{"compound": "trigonal Si3CGe2", "space_group": "No. 156", "system": "(11-20) slab, 3.6 Å film", "method": "r2SCAN", "valence band maximum below the vacuum level [eV]": 5.1}